Calculations on O2 on W_ML/Re(0001) (θO = 1/4 ML) with PET-MAD (a learned potential) yield an O2 dissociation energy barrier ΔE‡ of 0.00 eV and an E_ads(O2, dissociative) of -10.7 eV.

With PET-MAD (a learned potential), we obtain for O2 on 1 ML Zn/Cu(111) (clean surface) an O2 dissociation energy barrier ΔE‡ of 0.00 eV and an E_ads(O2, dissociative) of -5.50 eV.

With BEEF-vdW (Quantum ESPRESSO, free layers: 2, layers: 4), we obtain for O2 interacting with the Nb(110) slab carrying 1/2 ML of chemisorbed oxygen an O2 dissociation energy barrier ΔE‡ of 0.00 eV, an E_ads(O2, dissociative) of -7.95 eV and an electron work function prior to the arrival of O2 of 5.16 eV.

With the mean of r²SCAN and BEEF-vdW, we obtain for O2 on (0001)-oriented rhenium strained by -4%, with an oxygen adlayer of 3/4 monolayer an O2 dissociation energy barrier ΔE‡ of 0.48 eV, an E_ads(O2, dissociative) of -5.48 eV and an electron work function prior to the arrival of O2 of 6.63 eV.

Calculations on O2 on clean Zr(0001) with BEEF-vdW (VASP) yield an O2 dissociation energy barrier ΔE‡ of 0.00 eV, an E_ads(O2, dissociative) of -11.4 eV and an electron work function prior to the arrival of O2 of 4.41 eV.

Calculations on O2 interacting with the W(110) slab carrying 3/4 ML of chemisorbed oxygen with the mean of r²SCAN and BEEF-vdW yield an O2 dissociation energy barrier ΔE‡ of 0.00 eV, an E_ads(O2, dissociative) of -7.14 eV and an electron work function prior to the arrival of O2 of 5.97 eV.

Calculations on O2 on Cu_ML/Os(0001) (θO = 1/2 ML) with PET-MAD (a learned potential) yield an O2 dissociation energy barrier ΔE‡ of 0.00 eV and an E_ads(O2, dissociative) of -2.06 eV.

With PET-MAD (a learned potential), we obtain for O2 on a monolayer of Zn on Re(0001) at -2.5% strain, with oxygen at 1/4 ML an O2 dissociation energy barrier ΔE‡ of 0.00 eV and an E_ads(O2, dissociative) of -5.61 eV.

With PET-MAD (a learned potential), we obtain for O2 on clean Cu(111) an O2 dissociation energy barrier ΔE‡ of 0.00 eV and an E_ads(O2, dissociative) of -4.85 eV.

With PET-MAD (a learned potential), we obtain for O2 on Rh(111) at +2% strain, with oxygen at 1/2 ML an O2 dissociation energy barrier ΔE‡ of 0.00 eV and an E_ads(O2, dissociative) of -3.63 eV.

With PET-MAD (a learned potential), we obtain for O2/Ti(0001) with 3/8 ML coadsorbed oxygen (distant from the pair) an O2 dissociation energy barrier ΔE‡ of 0.00 eV and an E_ads(O2, dissociative) of -13.8 eV.